DFT results

transition-state theory on r2SCAN+rVV10 run on amorphous SiO2 with 4.1 OH/nm², reaction O-H* + ZrCp(NMe2)3 → O-Zr(NMe2)3* + CpH (ZrCp(NMe2)3 = (cyclopentadienyl)tris(dimethylamido)zirconium), supercell area 1.45 nm², p_gas = 10 Pa (remark: this method missed its lab check on sticking probabilities; a lower path may exist; includes a surface proton's move; one patch of a glass that a learned potential made; the saddle may be that of another motion; the slab has a lower form; with estimated vibrations) finished: log10 of the net rate per site in s⁻¹ at 150 °C, ignoring competing reactions = -7.7, log10 of the net rate per site in s⁻¹ at 250 °C, ignoring competing reactions = -7.6, log10 of the net rate per site in s⁻¹ at 350 °C, ignoring competing reactions = -7.5, log10 of the net rate per site in s⁻¹ at 450 °C, ignoring competing reactions = -7.4
r2SCAN+rVV10 run on bare Mo(110), surface Mo atom (bonded to 10 Mo, and to S of the adsorbate; level with the adsorbate-free surface's top heavy atom; one of 2 alike) beside intact adsorbed BuSH, coverage 0.89 per nm² (remark: at best metastable, as a reacted form is lower) finished: minimum bond distance r_min(Mo–Mo) = 2.68 Å, d_max(Mo–Mo) = 3.17 Å, surface–adsorbate Mo–S bond length = 2.42 Å
r2SCAN+rVV10 run on a free-standing (111) film of 5 cation layers cut from monoclinic (P21/c) ZrO2, at -1.5% biaxial strain, bare (remark: not checked against measurements) finished: interlayer spacing between cation layers 1 and 2 (numbered from the surface, averaged over both faces) = 2.874 Å, interlayer spacing between cation layers 2 and 3 (numbered from the surface, averaged over both faces) = 2.884 Å
r2SCAN run on osbornite (TiN), vacancy-assisted diffusion of substitutional Au on Ti sites, path: the lowest for long-range travel (remark: not checked against measurements) finished: ΔP_min, lowest principal value of the transition-state elastic dipole tensor less the orientational average of the ground-state one (P > 0 for expansion) = -1.5 eV, middle eigenvalue of ΔP = P_saddle − ⟨P_ground state⟩, with ⟨ ⟩ the average over orientations (positive for lattice expansion) = 8.1 eV, max. principal value of the migration dipole tensor, transition state minus orientational average of the ground state (> 0 for expansion) = 22.2 eV
rev-vdW-DF2 run on the reaction SiFI3* → SiFI2* + I* on Si-terminated C54-TiSi2(111) finished: r(Si···I) of the scissile bond in the transition structure = 2.64 Å, rigid-slab imaginary frequency at the first-order saddle point, given as a positive number = 50 cm-1, Q_ads^TS (Bader, net) = -0.21 e, ΔE_ZPE‡ for the forward reaction = -0.01 eV
ωB97M-V//r2SCAN+rVV10 with a CCSD(T) cluster correction run on Si(100)(2×1)-H, one H atop each dimer atom, etch step (*Si)2(*SiH)SiF + HF(g) + H2O(g) → (*Si)(*SiH)SiF2 + *SiH + H2O(g) (HF breaking the Si-Si back bond, with H2O as the proton's relay), 1.18 nm² surface cell (remark: r2SCAN+rVV10 missed its lab check on barriers; a higher saddle may lie on the way; the saddle covers only a later part of the step) finished: activation energy from the adsorbed state = 1.55 eV, E_TS − E_separated reactants = 0.76 eV
HSE06-D3(BJ)//r2SCAN+rVV10 run on AlOF in amorphous form, ligand transfer F* + TiCl4 → Cl* + TiFCl3, which hands Cl to a top Al atom (originally bonded to 4 F and 2 O), 1.39 nm² surface cell (remark: not checked against measurements; one site of one small amorphous model; the starting site has a lower form) finished: adsorption energy before reaction (negative if bound) = -1.65 eV, final-state energy before desorption, relative to the separated reactants = -0.65 eV, energy of the separated products relative to the separated reactants, in the most stable surface configuration found = 0.05 eV
ωB97M-V//ωB97X-D3(BJ) run on gaseous SiCl(NHMe2), name: chloro(dimethylamine)silicon (remark: not checked against measurements) finished: adiabatic electron affinity (optimised anion fragmented but still loosely held together) = 0.32 eV